Computed values

We ran RPBE//rev-vdW-DF2 on the loss of one H atom from adsorbed CH$_3$C(O)O to the Ir(111) surface, leaving CH$_2$C(O)O* and H* (remark: not checked against measurements) and found that its energy of reaction with all species adsorbed separately is 0.81 eV.
We ran r²SCAN+rVV10 on the reaction Ru(dmbd)(CO)3 → Ru(dmbd)(CO)2* + CO (Ru(dmbd)(CO)3 = tricarbonyl(2,3-dimethylbutadiene)ruthenium) on non-crystalline Ta$_2$O$_5$ with 4.7 surface OH groups per square nanometer (1.27 nm² supercell) (remark: not checked against measurements; one patch of a glass that a learned potential made; other bonds change too; the slab has a lower form) and found that its energy change of reaction from isolated reactants to adsorbed products is 0.03 eV, its ΔE$_{rxn}$ (separated reactants → separated products) is 0.29 eV and its energy cost of desorbing the volatile by-product is 0.26 eV.
We ran r²SCAN+rVV10//rev-vdW-DF2 on W–Br bond cleavage in adsorbed WBr, leaving W* and Br*, on tetragonal WSi$_2$(112) with Si termination (remark: this method puts whole depositions too far uphill) and found that its energy of reaction with all species adsorbed separately is 1.06 eV.
When the reaction NH* → H* + N* on Ru(0001) precovered with 5.9 NH per nm² (1.02 nm² cell) is calculated with r²SCAN+rVV10//rev-vdW-DF2 (remark: not checked against measurements), the energy of reaction with all species adsorbed separately is -0.12 eV.
When the reaction MoCl4* + H2 → MoHCl3* + HCl on amorphous SiO2 with 4.1 OH per nm², carrying the product of O-H* + MoCl5 → O-MoCl4* + HCl (1.45 nm² cell) is calculated with r²SCAN+rVV10 (remark: not checked against measurements; one patch of a glass that a learned potential made; the precursor's own reaction is doubtful; the slab has a lower form), the ΔE$_{rxn}$ (separated reactants → separated products) is 1.03 eV.
We ran r²SCAN+rVV10//rev-vdW-DF2 on SiBrI* → SiI* + Br* on the Si-terminated (10-11) surface of hexagonal MoSi$_2$ (remark: not checked against measurements; the surface itself rearranges) and found that its energy of reaction with all species adsorbed separately is -0.61 eV.
When MoO(OH)* → MoO$_2$* + H* on the Si-terminated Mo$_3$Si(110) surface is calculated with optB88-vdW//rev-vdW-DF2 (remark: this method puts whole depositions too far uphill), the energy of reaction with all species adsorbed separately is -0.28 eV.
When the reaction SiH3Me → SiH2Me* + H* (SiH3Me = methylsilane) on buckled-dimer p(2×2) phase of the clean (100) face of silicon (1.18 nm² supercell) is calculated with HSE06-D3(BJ)//r²SCAN+rVV10 (remark: not checked against measurements), the energy change of reaction from isolated reactants to adsorbed products is -2.43 eV.